DFT results

Within r2SCAN on HSE06 geometries, an arsenic interstitial in zinc blende GaAs in F-43m (charge 0, spin 1/2, about Cs symmetry, nucleus: Ga with 5 As at 2.44 to 2.72 Å, 2.72 Å from the atom with the most spin, mean of 2 alike) (remark: the isotropic part lacks core polarization; in a test radical the isotropic part was over 25% off the all-electron value) is found to have a ⁶⁹Ga isotropic hyperfine coupling of -77.3 MHz and a ⁶⁹Ga anisotropic hyperfine parameter b (A∥ = a + 2b) of -3.64 MHz.
Within r2SCAN on HSE06 geometries, arsenic at the oxygen position in monoclinic ZrO2 (charge +2, spin 1/2, on the O site with 3 Zr at a mean 2.09 Å, about C1 symmetry, nucleus: O with 3 Zr at 2.10 to 2.23 Å and 1 As at 2.28 Å, 2.28 Å from the atom with the most spin) (remark: this charge is never the stable one; in a test radical the isotropic part was over 25% off the all-electron value) is found to have an isotropic ¹⁷O hyperfine constant A_iso of -23.3 MHz and a ¹⁷O anisotropic hfi parameter (A∥ − a)/2 of -9.38 MHz.
An F atom (bonded to Nb) of intact adsorbed NbF5 on α-cristobalite SiO2 (101) with silanol number α_OH = 4.9 nm⁻² (single silanols) (adsorbed at an areal density of 0.61/nm²) was studied in r2SCAN ΔSCF on r2SCAN+rVV10 geometries (remark: its lab check passed, but had no case like this), where its BE(F 1s) relative to E_vac of the surface prior to adsorption (single-line experimental calibration) equals 692.23 eV.
an unsupported 8-cation-layer Hf0.5Zr0.5O2 (100) slab cleaved from the tetragonal P42/nmc phase (cations ordered in alternating Hf and Zr planes, 2 H2O added to each face of the 37 Å² surface cell, Miller indices for a 3.6 × 3.6 × 5.2 Å cell) was studied in r2SCAN+rVV10 (remark: this method missed its lab check; rough, as the bare film leaves this phase), where its integral adsorption energy per H2O, starting from the uncovered film (negative for exothermic uptake) equals -1.546 eV.
Within PBEsol ΔSCF on r2SCAN+rVV10 geometries, an O atom (bonded to Mo, and to Zn of the surface) of intact adsorbed MoO2Cl2 on hydroxyl-terminated wurtzite ZnO(0001) with bridging OH at a surface density of 5.6 nm⁻² (adsorbed at an areal density of 0.92/nm²) (remark: not checked against measurements; the slab has an unscreened polarization field; partly dissociated, with a bond stretched by over 18%; a bond of the surface opens) is found to have an O 1s core-level shift with respect to Mo-bound O in gaseous MoO2Cl2 of -4.46 eV.
(cyclopentadienyl)tris(dimethylamido)hafnium adsorbed on a full inhibitor layer of butanethiol (bound by BuSH → C4H9* + S* + ½ H2; 2.7 per nm²), less one molecule per cell, on bare tungsten(110) (simulation cell cross-section 1.48 nm²) was studied in r2SCAN+rVV10, where its shortest C–W distance between the molecule and the surface (C in the molecule, W in the surface) equals 2.33 angstrom, its vertical position of the precursor's Hf atom relative to the topmost non-hydrogen atom of the unperturbed layer, positive above equals 0.2 angstrom and its net Bader charge of the adsorbed molecule equals -0.48 e.
the tetragonal polymorph of ZrO2 (P42/nmc) with 3.12% of its cation sites taken by Lu and 3.12% by Ta (unstressed, disorder represented by a single Zr30LuTaO64 quasirandom cell) was studied in DFT-PBEsol (remark: not checked against measurements), where its shortest axis of the pseudocubic unit cell equals 5.069 angstrom, its intermediate edge length of the pseudocubic cell equals 5.073 angstrom and its max(a_pc, b_pc, c_pc) equals 5.181 angstrom.
Within r2SCAN+rVV10, wurtzite-structure GaN containing 4.17 at.% zinc and 4.17 at.% germanium relative to total cations (unstressed, disorder represented by a single Ga44Zn2Ge2N48 quasirandom cell) (remark: not checked against measurements) is found to have a piezoelectrically stiffened longitudinal sound velocity along the c axis of 8.13 km s⁻¹.
Within ωB97M-V/SMD//B3LYP-D4, Ti–N bond cleavage in Ti(OH)3-NHTi(OH)3 (a cluster model of an oxidized titanium nitride surface) by HCl in aqueous solution (extra explicit H2O: 3, etchant: 1 mol/L, preassociated, pathway: metal binds incoming ligand first) (remark: this method missed its lab check; in ωB97M-V/SMD it lies below a neighboring minimum, so is no barrier from that side; includes the metal's uptake of water; the metal may hold too few waters; forms with a further bridge, which can be much lower, were left out) is found to have an activation free energy from the separated reactants to the first transition state (Ti–Cl bond formation) at 25 °C of -45.1 kJ/mol.
the polar Pca2₁ phase of ZrO2 with 3.12 cat.% Ba and compensating vacancies on 1.56% of O sites (coherent with the (001) plane of the polar phase at 0% biaxial strain, in its own most stable orientation, one SQS supercell (Zr31BaO63)) was studied in DFT-PBEsol (remark: not checked against measurements), where its energy relative to the polar orthorhombic Pca2_1 film equals 0.0 meV per formula unit.
AlEt3 adsorbed on bare Si(100), with buckled dimers (p(2×2)) (coverage 0.85 per nm², reacted: split into AlC4H10 (on Si) and C2H5 (on Si), 1 Al-C bond opened) was studied in RPBE-D3//r2SCAN+rVV10 (remark: the same calculation in r2SCAN+rVV10 missed its lab check; counts from the monomer, though the vapour can be largely dimers; other products may be lower), where its reactive adsorption energy relative to the gas-phase molecule (negative = exothermic) equals -2.76 eV.
The reaction Si-N + HF → Si-F + H-N of one molecule with one Si-N bond in amorphous Hf2Si2O5N2 (at one 1.69 Å bond picked for a low transition state, with the attacked Si bonded to 3 O and 1 N, and the leaving N to 1 Si and 3 Hf at angles of 95°, 97° and 138° to the bond, in the product) was studied in r2SCAN+rVV10 (remark: a learned potential made the glass; other bonds change too; the molecule falls apart with no barrier; the attacked bond doesn't fully break), where its net Bader charge of the silicon atom under attack equals 3.21 e, its QTAIM charge of the leaving N atom equals -1.80 e, its AIM charge on the fluorine atom from the reactant molecule equals -0.87 e and its QTAIM charge of the transferred H atom equals 0.42 e.
Within r2SCAN+rVV10, the band of the antisymmetric C-H stretch of CH3 bonded to Si (6 modes per cell) at the reacting site after the step O-H* + SiMe3Cl → O-SiMe3* + HCl on hydroxylated monoclinic HfO2(-111) slab carrying 2.3 bridging and 2.3 terminal OH groups per square nanometer (supercell cross-section 1.3 nm²) (remark: such values missed their lab check in r2SCAN+rVV10; the product may have lower forms) is found to have an intensity-weighted mean harmonic frequency of 3088 1/cm, a ν_anh (Morse estimate) of 2960 1/cm and a harmonic wavenumber with deuterium substituted for hydrogen of 2283 1/cm.
Within harmonic transition-state theory on rev-vdW-DF2, RhCl(CO)2* + O* → RhCl(CO)* + CO2* on Rh(211) (remark: this method missed its lab check on barriers; the saddle is only one stage's, and another may be higher; DFT didn't follow the whole path) is found to have a log10 of the forward rate constant in site⁻¹ s⁻¹ at 200 °C and unit coverages of 0.2, a log10 of the forward rate constant in site⁻¹ s⁻¹ at 300 °C and unit coverages of 2.4, a log10 of the forward rate constant in site⁻¹ s⁻¹ at 400 °C and unit coverages of 4.0 and a log10 of the reverse rate coefficient in s⁻¹ per surface site at 300 °C, for unit coverages of the reacting species of 5.2.
Within ωB97M-V//ωB97X-D3(BJ), gaseous RuO2(OH) (name: hydroxodioxoruthenium) is found to have a change in cation energy upon geometry optimization from the neutral structure of -0.37 eV and a ΔE for anion relaxation from the neutral equilibrium structure of -0.40 eV.
Within transition-state theory on optB88-vdW//r2SCAN+rVV10, the reaction [C4H7O]* + Ru(tmm)(CO)3 → [C4H7O]Ru(tmm)(CO)2* + CO (Ru(tmm)(CO)3 = tricarbonyl(trimethylenemethane)ruthenium) at a full inhibitor layer of butanal (bound by butanal → C4H7O* + ½ H2; 5.6 per nm²) on bare (100) face of TiN (1.78 nm² slab cell, gas phase at 10 Pa) (remark: not checked against measurements; an unconfirmed saddle; its electronic state is in doubt; the separated products may be too high; with estimated vibrations) is found to have a log₁₀ of the net reaction rate per surface site (s⁻¹) at 150 °C, side reactions ignored of -29.2, a log₁₀ of the net reaction rate per surface site (s⁻¹) at 250 °C, side reactions ignored of -24.1 and a log₁₀ of the net reaction rate per surface site (s⁻¹) at 350 °C, side reactions ignored of -20.6.
Within ωB97M-V//ωB97X-D3(BJ), the gas-phase dissociation Ti(OMe)3⁻ → Ti(OMe)2 + OCH3⁻ (remark: not checked against measurements; more diffuse functions might bind the anion more) is found to have a dissociation energy at 0 K of 3.14 eV.
An O atom (bonded to 1 Ga and 3 Zn at 1.85 to 2.01 Å) in amorphous In-Ga-Zn oxide (In:Ga:Zn = 1:1:4) (defect-free, quenched sample 2) was studied in LAK on r2SCAN geometries (remark: such values missed their lab check; a learned potential made the glass), where its ¹⁷O NMR quadrupolar coupling parameter C_Q equals 2.06 MHz.
the gas-phase dissociative ionization e⁻ + Ir(OMe)2 → Ir(OMe)⁺ + OCH3 + 2 e⁻ was studied in ωB97M-V//ωB97X-D3(BJ) (remark: not checked against measurements; unsure, as CCSD(T) disagrees; a ground state's spin is unsure), where its thermodynamic threshold energy at 0 K equals 11.71 eV.
gaseous SiHMeCl2 (name: dichloro(methyl)silane) was studied in ωB97M-V//ωB97X-D3(BJ) (remark: not checked against measurements; the ion is at best metastable), where its anion vertical detachment energy equals 2.26 eV.
Within PBE0-D3(BJ)/SMD//B3LYP-D4, the aqueous cleavage of the In-N bond of In(OH)F(H2O)-NHIn(OH)2(H2O) (a cluster model of InN) by HF2⁻ (3 further explicit waters, etchant at 1 mol/L, a path on which the metal first binds the new group) (remark: this method missed its lab check; includes the metal's uptake of water; the metal may hold too few waters; forms with a further bridge, which can be much lower, were left out) is found to have a ΔG_PC relative to isolated reactants (T = 25 °C) of -39.0 kJ/mol.
Within PBE0-D3(BJ), gaseous Ga(C5Me5) is found to have a Ga-C bond length (central atom to ligand) of 2.383 angstrom, an intrinsic atomic orbital partial charge on the central gallium of 0.23 e and a net Bader charge on the Ga center of 0.46 e.
Within LAK on r2SCAN geometries, an O atom (neighbours Ga at 1.82 Å (which has 3 O), Ga at 1.87 Å (4 O), Ga at 1.99 Å (5 O); 3.69 Å from the defect) at interstitial H (charge 0; as a hydroxyl; nearest metals Ga at 2.2 Å, Ga at 2.6 Å, Ga at 2.7 Å, Ga at 2.7 Å and Ga at 2.7 Å) in amorphous Ga2O3 (remark: a learned potential made the glass; this form is never the stable one in HSE06) is found to have a N_s↑ − N_s↓ in the atom's PAW sphere of 0.007 electrons and an on-site p spin magnetisation within the PAW radius of 0.055 electrons.
atomic H adsorbed on Cu(100), with half a layer of Cl in fourfold hollows (c(2×2)) (areal density of adsorbates: 0.99 nm⁻²) was studied in rev-vdW-DF2, where its d_min(H_ads-Cu_surf) equals 1.81 angstrom.